Calculated properties

Calculations on Sn on the Si site (Sn_{Si}) in Fe5Si [Cmmm] (sublattice concentration 1/6) with MS-B86bl yield a DOS near E_F (about ±0.4 eV) of 0.775 states/eV per atom, a spin polarisation of the electronic states near the Fermi level of -0.19 %, a net spin magnetisation per cell of 60.84 μB and a maximum atom-resolved spin moment of 2.335 μB.
With r²SCAN, we obtain for Si on the Ge site (Si_{Ge}) in Fe2CoGe [F-43m] (sublattice concentration 1/8) a DOS near E_F (about ±0.4 eV) of 0.608 states/eV per atom, a spin polarisation of the electronic states near the Fermi level of -30.89 %, a net spin magnetisation per cell of 46.12 μB and a maximum atom-resolved spin moment of 2.889 μB.
Calculations on Ni on the Pd site (Ni_{Pd}) (site 3 of 7) in Pd13Cu3 [Amm2] (sublattice concentration 1/26) with r²SCAN+rVV10 yield a DOS near E_F (about ±0.4 eV) of 1.210 states/eV per atom, a spin polarisation of the electronic states near the Fermi level of -20.45 %, a net spin magnetisation per cell of 6.064 μB and a maximum atom-resolved spin moment of 1.161 μB.
With HSE06, we obtain for CoPd5HfGe4 [Amm2] a DOS near E_F (about ±0.4 eV) of 0.315 states/eV per atom.
Calculations on Ti6WIr5 [Cmmm] with vdW-DF2 yield a DOS near E_F (about ±0.4 eV) of 0.936 states/eV per atom.
Calculations on Te on the Se site (Te_{Se}) in Pd2SeS3 [P21] (sublattice concentration 1/4) with HSE12s yield a DOS near E_F (about ±0.4 eV) of 0.014 states/eV per atom.
With PBEsol, we obtain for a neutral Hf-on-Ba antisite in Ba2LaHfO6 [C2/m] (30-atom cell) a DOS near E_F (about ±0.4 eV) of 0.619 states/eV per atom.
With v2-sregTM, we obtain for As on the P site (As_{P}) in SrRh2P2 [I4/mmm] (sublattice concentration 1/10) a DOS near E_F (about ±0.4 eV) of 0.652 states/eV per atom.